DFT results

Q: What does r2SCAN give for a Co₅Rh₆Ge(0001) slab (P3̄m1)?
A: The specific surface energy is 1.71 J/m2.

Task: estimate the r2SCAN result for a Sc₂TiC₂(101̄4) slab (P3̄m1).
Answer: specific surface energy 2.08 J/m2

Task: estimate the HSE06 result for La₂BiInN₂ (R3m).
Answer: computed energy gap 0.89 eV

Q: What does r2SCAN+rVV10 give for Cs₂LiAlAs₂ (Pmmn)?
A: The ρ is 3.97 g/cm^3, the E_compound − E_competing phases is 155 meV per atom and the E_coh is 2.82 eV atom⁻¹.

Q: What does r2SCAN give for Na₂RuNbO₆ (I2₁2₁2₁)?
A: The net spin moment is 0.00 Bohr magnetons per atom.

Task: estimate the r2SCAN result for YNi₂ (P6/mmm).
Answer: net spin moment 0.00 Bohr magnetons per atom

Q: What does r2SCAN+rVV10 give for CuCrO₄ (P2₁/c)?
A: The E_form is -1.48 eV atom⁻¹.

Q: What does r2SCAN give for Y₂AlCr₂F₁₅ (Pba2) (remark: the magnetic order is undecided)?
A: The maximum atomic magnetic moment μ_max is 2.38 μB, the μ_0M is 0.00 T and the energy change from FM to the most stable non-FM ordering is -15 meV per magnetic atom.

Q: What does r2SCAN give for HgIr₂Se₄ (P2/m)?
A: The modulus of elasticity in shear is 14 GPa and the Young's modulus is 38 GPa.

Task: estimate the LDA result for SrNi₃Rh₃As₄ (P6̄m2).
Answer: modulus of elasticity in shear 67 GPa and Young's modulus 179 GPa

Q: What does r2SCAN+rVV10 give for AgInGa₄Se₈ (P1)?
A: The ρ is 5.30 g/cm^3 and the E_coh is 3.46 eV atom⁻¹.

Task: estimate the a search for hops corrected in HSE06 (with a learned potential, which alone relaxed some or all structures) result for Li6O2Te (Pnma) (ion: Li, by: vacancy, directions: 3).
Answer: V_Li diffusion barrier E_mig for transport in all three directions at the HSE06 level 0.32 eV

Q: What does HSE06 give for RbK₃Lu₃HfO₇N (Pmn2₁)?
A: The computed E_g^dir is 4.32 eV.

Task: estimate the r2SCAN result for interstitial He in Mg3N2 (Ia-3).
Answer: E_b of one added He atom -1.28 eV, effective volume of one added helium atom 3.0 Å^3 and change in total magnetic moment of the cell on adding one He atom 0.00 μB

Q: What does r2SCAN give for a chalcopyrite LiInTe₂(100) slab (remark: perhaps lowered by a distortion)?
A: The specific surface energy is 0.44 J/m2.

Q: What does r2SCAN give for Co₃Si (P6₃/mmc)?
A: The formation energy E_f of the most favorable swap defect between two different elements is 0.07 eV.